{"formula": "Cu₂Ti₂O", "sg": "P3̄m1", "case": "(011̄2)-oriented surface", "xc": "r2SCAN", "work function [eV]": 3.38}
{"formula": "Al₂Ir₂FeTa", "sg": "P3̄m1", "case": "(022̄1)-oriented surface", "xc": "r2SCAN", "work function [eV]": 4.44}
{"formula": "AlCuLi", "sg": "P3̄m1", "case": "(0001)-oriented surface", "xc": "r2SCAN", "work function [eV]": 2.70}
{"formula": "Ga₃NiMg₃", "sg": "C2/m", "case": "(201̄)-oriented surface, NSP calculation", "xc": "r2SCAN", "work function [eV]": 3.75}
{"formula": "Zr₆NaN₃S₆", "sg": "P3̄1m", "case": "(0001)-oriented surface", "xc": "r2SCAN", "work function [eV]": 3.26}
{"formula": "NiNbB", "sg": "Cmcm", "case": "(010)-oriented surface, NSP calculation", "xc": "r2SCAN", "work function [eV]": 4.96}
{"formula": "Sn₂Al₃Rh₄", "sg": "I4/mmm", "case": "(001)-oriented surface", "xc": "r2SCAN", "work function [eV]": 4.90}
{"formula": "Sn₄Cu₄La₃", "sg": "Immm", "case": "(121)-oriented surface", "xc": "r2SCAN", "work function [eV]": 3.57}